Calculated properties

one excess H2O in molecular or dissociated (2 OH) form in a-InGaZnO4 with its density lowered to 5.24 g/cm³, at a site beside a void where it rests at charge 0 as two hydroxyls, with O bonded to Ga at 1.89 Å, In at 2.20 Å, and O bonded to Zn at 2.11 Å, Zn at 2.12 Å, In at 2.28 Å, Fermi level at the conduction band minimum, against water vapour
functional: HSE06
remark: a learned potential made the glass; not checked against measurements, and a related check on crystals missed; without dispersion; one site in one model; includes a lasting rearrangement of the glass
formation energy (charge 0): -1.25 eV

diamond cubic Si [Fd-3m], C on Si's site next to interstitial F, charge 0, spin 1/2, about Cs symmetry, nucleus: F with 2 Si at 1.75 to 1.83 Å, part of the defect, 1.83 Å from the atom with the most spin
functional: r2SCAN on HSE06 geometries
remark: this charge is never the stable one; probably depends on the cell's size
net spin on the atom (in its Voronoi cell): 0.018 electrons

amorphous SiO2 with a surface OH density of 4.1 nm⁻², etch step (*O)3Si(OH) + H2O(g) → (*O)2Si(OH)2 + *OH (H2O breaking the Si-O back bond, with a neighbouring group of the surface as the proton's relay), scission of the 1.65 Å bond at the Si with starting Si-O bonds of 1.59, 1.62, 1.64 and 1.65 Å, in-plane cell area 1.45 nm²
functional: HSE06-D3(BJ)//r2SCAN+rVV10
remark: not checked against measurements; one patch of a glass that a learned potential made; one site of one small amorphous model; the surface is metastable, as it has a lower form
adsorption energy before reaction (negative if bound): -0.66 eV
reaction energy (from the separated reactants to the product): -0.72 eV
reaction energy (from the separated reactants to the product, at the best site found): -1.27 eV

Cl at the (11-21)[1-100] symmetric tilt grain boundary in hcp Ru, 1.19 solute atoms per nm²
functional: PBEsol
remark: the same calculation in r2SCAN missed its lab check
segregation energy from its most stable site in bulk Ru (negative if bound) (most stable site): -1.13 eV

Mo(110) surface with a 1/2 ML (2×1) oxygen overlayer in threefold sites, N atom (in C2H6N; bonded to 2 C, and to 2 Mo of the surface) of reacted HfCp(NMe2)3 (split into C9H17HfN2 (on Mo and O) and C2H6N (on Mo)), adsorbate coverage of 0.89 per nm²
functional: PBEsol ΔSCF on r2SCAN+rVV10 geometries
remark: not checked against measurements; other products may be lower
core-level N 1s binding-energy shift (relative to N bonded to 2 C and Hf in gaseous HfCp(NMe2)3, after adding the adsorbate-free surface's work function): 0.82 eV

monoclinic hafnium oxide, interstitial Sn (Sn(i)), in the lowest-energy configuration along its migration path
functional: HSE06
remark: not checked against measurements
relaxation volume (charge 0): 18.7 Å³